First-principles data

| Compound | Space group | Functional | Result |
|---|---|---|---|
| ScMg₃TiSb₄ | P6₃/mmc | r2SCAN+rVV10 | computed electronic band gap 0.00 eV |
| Zn₃WO₆ | R3 | DFT-r2SCAN | enthalpy of formation -1.88 eV atom⁻¹ |